{"compound": "RhNb4 (0001)", "space_group": "R-3m", "system": "13.8 Å film", "method": "rev-vdW-DF2", "work function [eV]": 4.0}
{"compound": "HfVO4", "system": "(001) film, about 10 Å thick ({110} on the underlying tetragonal axes), with Se for the outermost O", "method": "DFT-HSE06", "remark": "doubtful: the k-mesh, or the interpolation on it, may be too coarse", "work function [eV]": 6.0}